First-principles data

cyclopentadienyl (Cp) adlayer on Al/Co-terminated CoAl(110), lateral cell area: 1.6 nm² / rev-vdW-DF2 / WF at 2.5 per nm² 3.88 eV / mean atoms-in-molecules (Bader) net charge per adsorbate at 2.5 per square nanometre -0.95 e / WF at 3.1 per nm² 3.80 eV / mean atoms-in-molecules (Bader) net charge per adsorbate at 3.1 per square nanometre -1.04 e / WF at 4.4 per nm² 4.03 eV / mean atoms-in-molecules (Bader) net charge per adsorbate at 4.4 per square nanometre -0.77 e